First-principles data

compound & space group & system & functional & perpendicular strain ε_⊥ along the (001) normal [%] \\
\hline
AsSeSm & No. 129 & biaxially strained by -3.6% in the (001) plane & DFT (PBEsol) & 3.594 \\